Computed values

With rSCAN, we obtain for ZrSi3Ge4 in P3m1 (remark: doubtful: the gap is so narrow that the bands may be inverted) a directional harmonic mean hole mass ⟨1/m_h*⟩⁻¹ of 0.236 m_0.

With PBE, we obtain for SnGeS2 in Pmn21 a directional harmonic mean hole mass ⟨1/m_h*⟩⁻¹ of 0.316 m_0.

With r2SCAN, we obtain for Si5GeN8 in Cc a directional harmonic mean hole mass ⟨1/m_h*⟩⁻¹ of 1.422 m_0.

Calculations on Co3 Li2 O8 Ta1 in R-3m, no. 166 with TPSS yield a directional harmonic mean hole mass ⟨1/m_h*⟩⁻¹ of 2.636 m_0.

Calculations on In1 N4 Sc3 in C2/m, no. 12 with PBE yield a directional harmonic mean hole mass ⟨1/m_h*⟩⁻¹ of 0.598 m_0.

With AM05, we obtain for rock-salt MgSe in Fm-3m a directional harmonic mean hole mass ⟨1/m_h*⟩⁻¹ of 0.346 m_0.

Calculations on YGa5N6 in P2/m with LAK yield a directional harmonic mean hole mass ⟨1/m_h*⟩⁻¹ of 0.738 m_0.

Calculations on Br4 Zr1 in P2/c, no. 13 (-3% equibiaxial strain in (001)) with rev-vdW-DF2 (remark: doubtful) yield a directional harmonic mean hole mass ⟨1/m_h*⟩⁻¹ of 1.186 m_0.